{"formula": "Pd6AlSn2", "sg": "P-62m", "case": "Zn atom occupying a Sn lattice site (Zn_{Sn}), 8.33% Zn-doped", "xc": "PBEsol", "density of states within about 0.4 eV of the Fermi energy [states/eV per atom]": 0.360}
{"formula": "MgCu2SiS2Te2", "sg": "Fmm2", "xc": "PBEsol", "remark": "doubtful", "direction-averaged optical dielectric constant": 9.114, "long-wavelength index of refraction (isotropic average)": 3.019}
{"formula": "Cu2GeTe3", "sg": "Cm", "case": "Pt substituting for Cu, 1 in 10", "xc": "SG4", "density of states within about 0.4 eV of the Fermi energy [states/eV per atom]": 0.291}
{"formula": "GeAs2", "sg": "Pbam", "case": "two-dimensional crystal, 1L", "xc": "HSEsol", "electron affinity (EA) [eV]": 3.8}
{"formula": "Y2Zn2In", "sg": "P4/mbm", "xc": "r2SCAN+SOC", "density of states within about 0.4 eV of the Fermi energy [states/eV per atom]": 0.665}
{"formula": "K2HfZrO6", "sg": "Cm", "xc": "PBEsol", "formation energy per atom [eV per atom]": -2.6}
{"formula": "K3Na2I5", "sg": "Immm", "xc": "PBEsol", "formation energy per atom [eV per atom]": -1.5}
{"formula": "kagome metal KV3Sb5", "case": "Ga atom occupying a Sb lattice site (Ga_{Sb}) (6-fold site), 1-in-15 replacement", "xc": "PBEsol", "density of states within about 0.4 eV of the Fermi energy [states/eV per atom]": 0.559}